First-principles data

## TiVAl in P6₃/mmc, hexagonal
r²SCAN results
V_zz at the Ti nucleus: -0.90 ×10²¹ V/m²
EFG asymmetry (Ti): 0.00
Ti quadrupolar coupling constant C_Q (absolute value): 5.38 MHz
Ti NQR frequency ν_NQR (highest line): 1.15 MHz
V_zz at the V nucleus: 4.85 ×10²¹ V/m²
EFG asymmetry (V): 0.00

## Rb₃MgCd₂F₉ in P3̄m1, trigonal
r²SCAN results
mean Bader effective charge Q_B of Rb: 0.90 e
mean Bader effective charge Q_B of Mg: 1.79 e
mean Bader effective charge Q_B of Cd: 1.49 e
mean Bader effective charge Q_B of F: -0.83 e